## Br3 Li13 N10 P4 in Fm-3m, (110) surface plane
DFT-r2SCAN results
surface energy: 0.89 J/m2

## ZrNbO4F in Cc, (100) surface
DFT-r2SCAN results
remark: may be polar
surface energy: 1.06 J/m2

## defect stannite HgIn2Te4, (105) surface plane
r2SCAN+rVV10 results
remark: may be polar
surface energy: 0.43 J/m2

## Ag2GeTe2Se in Imm2, (010) surface
r2SCAN+rVV10 results
surface energy: 0.30 J/m2

## Mg1 O1 Sc2 in P63/mmc, (20-23) surface plane
r2SCAN+rVV10 results
surface energy: 1.35 J/m2

## NbW2B4 in Immm, (015) surface
DFT-r2SCAN results
surface energy: 2.33 J/m2

## Ca1 Ir1 Sn2 in Cmcm, (170) surface plane
DFT-r2SCAN results
surface energy: 0.87 J/m2

## Ag1 Al1 Sn1 Te4 in I-4, (103) surface plane
r2SCAN+rVV10 results
surface energy: 0.52 J/m2

## La2 N1 Tl1 in Cmcm, (131) surface plane
DFT-r2SCAN results
surface energy: 0.82 J/m2

## B1 Re1 W1 in Fmmm, (130) surface plane
DFT-r2SCAN results
surface energy: 3.08 J/m2

## Ce1 Ge1 O4 in I41/amd, (100) surface plane
DFT-r2SCAN results
surface energy: 0.73 J/m2

## As7 Ca8 F8 Mg8 O32 Zr1 in C2, (201) surface plane
DFT-r2SCAN results
remark: perhaps lowered by a distortion
surface energy: 0.69 J/m2